Computed values

When a neutral Ga vacancy (site 2 of 2) in In2Ga3Sb5 (space group I-4m2) (30-atom cell) is calculated with DFT (LDA), the theoretical HOMO-LUMO gap is 0.000 eV.
We ran DFT-r2SCAN on the (10-10) face of Mg5Cu (space group P-62m) (slab thickness = 18.4 Å) and found that its surface energy σ is 0.89 J/m2.
When a (100) surface slab of CrCo5 (thickness ≈ 7 Å, indexed as {110} in the underlying cubic cell) is calculated with DFT-r2SCAN (remark: doubtful), the theoretical energy gap is 0.00 eV.
When the (100) face of Ta2PtPd4 (space group C2/m) (slab thickness = 4.4 Å) is calculated with DFT-r2SCAN (remark: doubtful), the electronic DOS in a window of about ±0.2 eV centered on the Fermi energy is 0.554 states/eV per atom.
When a substitutional Ag impurity at the Mg site in K2MgC2O6 (space group R-3m) (substituted fraction x = 1/4) is calculated with DFT-r2SCAN (remark: doubtful: the moment doesn't fit the electron count, so bands are partly filled on this k-mesh), the theoretical largest Eg near the Fermi energy is 4.654 eV and the theoretical HOMO-LUMO gap is 0.000 eV.
We ran r2SCAN+D3(BJ) on the (100) face of Y5PtSe4 (space group I4/mmm) (slab thickness = 8.0 Å) (remark: doubtful: it includes the strain energy of another functional's geometry) and found that its surface energy σ is 1.30 J/m2.
We ran OFR2 on a substitutional O impurity at the N site (site 2 of 3) in Hf3Zr4N7 (space group R3) (substituted fraction x = 1/14) (remark: doubtful: it includes the strain energy of another functional's geometry) and found that its ΔE_sub is -1.10 eV.
We ran TPSS on the (010) face of SnSi6C (space group Cm) (slab thickness = 5.5 Å) and found that its theoretical energy gap is 0.16 eV.
When a neutral O interstitial defect in V4PdS8 (space group I-4m2) (26-atom simulation cell) is calculated with DFT (LDA), the electronic DOS in a window of about ±0.4 eV centered on the Fermi energy is 0.795 states/eV per atom, the spin polarization near the Fermi level is 2.99 %, the net spin magnetisation per cell is 1.583 μB and the largest local magnetic moment (spin contribution) is 0.544 μB.
We ran DFT-PBEsol on the (11-20) surface of InGaNAs (space group R3m) (3.7 Å film) and found that its EA is 3.84 eV.
When the (001) face of LaFeSi2 (space group Cmcm) (slab thickness = 10.0 Å) is calculated with HSE12s, the total magnetic moment per atom is 0.60 μB per atom.
When a neutral C interstitial defect in LaZnAl (space group C2/m) (24-atom simulation cell) is calculated with DFT-HSE06, the electronic DOS in a window of about ±0.4 eV centered on the Fermi energy is 0.379 states/eV per atom.
When a neutral Pd vacancy (site 4 of 4) in HfZrTiPd4As4 (space group P1) (33-atom cell) is calculated with SG4, the theoretical HOMO-LUMO gap is 0.000 eV.
When a substitutional Al impurity at the Mn site (8-fold site) in La3Mn2Sb3O14 (space group R-3m) (substituted fraction x = 1/4) is calculated with r2SCAN+rVV10 (remark: doubtful: the moment doesn't fit the electron count, so bands are partly filled on this k-mesh), the net spin magnetisation per cell is 14.37 μB and the largest local magnetic moment (spin contribution) is 4.390 μB.
When the (100) face of TiV3 (space group P4/nmm) (slab thickness = 8.9 Å) is calculated with MEAM (force field), the surface energy σ is 2.79 J/m2.
When a neutral Hf-on-Ga antisite defect in Hf3Co3Ga (space group Cmcm) (42-atom simulation cell) is calculated with DFT-PBEsol, the electronic DOS in a window of about ±0.4 eV centered on the Fermi energy is 0.831 states/eV per atom.
When the (100) face of ordered Mg0.4Cd0.4Hg0.2Te (space group Imm2) (slab thickness = 4.6 Å) is calculated with MS0, the IP is 5.67 eV.
We ran N12 on a neutral Ti vacancy (site 4 of 4) in Ti2CuAl (space group P3m1) (32-atom cell) and found that its electronic DOS in a window of about ±0.4 eV centered on the Fermi energy is 0.949 states/eV per atom.
When the (110) face of ordered Cd0.5Hg0.5S (space group I-42d) (slab thickness = 8.3 Å) is calculated with optB88-vdW, the IP is 5.85 eV.
We ran DFT (LDA) on a substitutional Sn impurity at the Bi site (site 2 of 2) in SrBi2ZrO6 (space group R3) (substituted fraction x = 1/8) and found that its net spin magnetisation per cell is 0.999 μB and its largest local magnetic moment (spin contribution) is 0.352 μB.
When the (010) face of Na2ZrSe3 (space group C2/m) (slab thickness = 17.9 Å) is calculated with DFT-PBEsol, the average nearest-neighbor distance is 2.716 Å, the separation of the film's two opposite outermost atomic planes is 17.11 Å and the shortest interatomic distance is 2.488 Å.
We ran r2SCAN0 on a neutral As-on-In antisite defect (site 5 of 5) in In5GaP4As2 (space group P3m1) (36-atom simulation cell) and found that its theoretical largest Eg near the Fermi energy is 1.138 eV, its theoretical HOMO-LUMO gap is 1.138 eV, its net spin magnetisation per cell is 0.000 μB and its largest local magnetic moment (spin contribution) is 0.000 μB.
When LiGaSSe (space group Cc) is calculated with DFT-PBEsol, the theoretical energy gap is 2.48 eV.
We ran r2SCAN+SOC on a neutral vacant Ir site in CaRuIrSi2 (space group I-4m2) (pure-element reservoirs, 25-atom supercell) and found that its defect formation enthalpy ΔHf is 3.28 eV.